Computed values

| Compound | Symmetry | Case | Functional | Remark | Result |
|---|---|---|---|---|---|
| CdAs (010) | Pbca | 3.9 Å thick film | GGA-PBEsol | - | electron affinity 3.79 eV |
| TiRuGe | - | (001)-oriented slab, ~12 Å thick, indexed on the ordered crystal's axes, outermost Ti replaced by W | DFT-LDA | - | work function 4.43 eV |
| SnSb2Te4 | R-3m | sheet, 2 layers | HSE06 hybrid DFT | - | calculated smallest direct gap 0.587 eV |
| GaAlNP | P3m1 | - | PET-OMAD-S+D3(BJ) (machine-learned potential) | - | elastic constant C44 44.34 GPa; Poisson's ratio (Hill average) 0.311; Vickers hardness (empirical estimate) 7.856 GPa; longitudinal speed of sound in a polycrystal 6.872 km/s; transverse speed of sound in a polycrystal 3.599 km/s; elastic Debye temperature 489.9 K |
| RhCo (11-20) | P-6m2 | 3.9 Å thick film | GGA-PBEsol | - | net moment 1.37 μB/atom |
| Au2BrCl | I-4m2 | - | DFT-LDA | - | volume 24.3 Å³/atom |
| CsRbCl2 | P4/mmm | Sr substituting for Rb, under +2% of biaxial strain in the (001) plane, 1 in 8 | PBE+D3(BJ) | doubtful: it includes the strain energy of another functional's geometry | substitution energy 1.56 eV |
| MoP | P63/mmc | - | r2SCAN meta-GGA | - | density of states within about 0.2 eV of the Fermi level 0.399 states/eV per atom |